Computed values

According to HSE06 (partly with r2SCAN force constants) + T-matrix and Boltzmann transport, Zn on Sn's site in rutile SnO2 in P42/mnm (charge -2, no free-carrier scattering, averaged over directions) (remark: the same calculation in r2SCAN missed its lab check on dopants that give free carriers; the defect's scattering is probably a little low; the change in the bonds probably reaches beyond the atoms calculated) has a lattice thermal conductivity at 300 K (1e17 defects/cm³) of 47.7 W/(m K), a lattice thermal conductivity at 300 K (1e18 defects/cm³) of 47.6 W/(m K), a lattice thermal conductivity at 300 K (1e19 defects/cm³) of 46.7 W/(m K), a lattice thermal conductivity at 300 K (1e20 defects/cm³) of 39.9 W/(m K) and a lattice thermal conductivity at 300 K (1e21 defects/cm³) of 21.3 W/(m K).
At the HSE06-D3//r2SCAN+rVV10 level, pyrrole adsorbed on amorphous Si2N2O with 1.7 NH2, 3.4 OH and 3.4 NH per nm² (0.85 intact molecules per nm²) (remark: not checked against measurements; one small patch, and a learned potential made the glass; the surface is metastable, as it has a lower form) shows an adsorption energy (negative if bound) of -0.77 eV.
At the PBE0-D3(BJ)/SMD//B3LYP-D4 level, aqueous-phase scission of the tungsten–oxygen bond in WO$_2$(OH)-OWO$_2$OH (a molecular model for WO$_3$) by the OH⁻ ion (4 extra explicit H2O, [etchant] = 1 M, hydrolysis pathway) (remark: this method missed its lab check; the metal has fewer neighbors than in many solids, so may react far more easily than its film; the metal may hold too few waters; ωB97M-V's barriers on metals are below measured ones; forms with a further bridge, which can be much lower, were left out) shows a Gibbs energy barrier at 25 °C (largest rise from the reactants or any minimum reached first) of 33.8 kJ/mol and a log10 of the Eyring rate per bond in s⁻¹ (25 °C, 1 mol/L of etchant) of 6.9.
At the PBE0-D3(BJ) level, the gas-phase reaction TaCl4(Me-amd) → TaCl3(Me-amd) + Cl (Me-amd: N,N'-dimethylacetamidinato) shows a bond dissociation enthalpy at 298 K of 376.1 kJ/mol and a reaction entropy at 298 K and 1 bar of 138 J/(mol K).